Calculated properties

According to PBE0-D3(BJ) on r²SCAN+rVV10 geometries, the reaction Si-Si + CH3OH → Si-OCH3 + H-Si of one molecule with one Si-Si bond in hydrogenated amorphous silicon (a-Si:H) containing 10% hydrogen (H12Si108 supercell) (at one representative 2.38 Å bond, attacked Si coordinated to 4 Si, leaving Si coordinated to 4 Si at 96°, 110° and 131° to that bond) (remark: barely checked against measurements; a learned potential made the glass; other bonds change too; probably about 0.2 eV too low, to judge by coupled cluster on molecules; the highest of 2 saddles) has a barrier height from the molecule's lowest-energy configuration adjacent to the bond of 2.90 eV.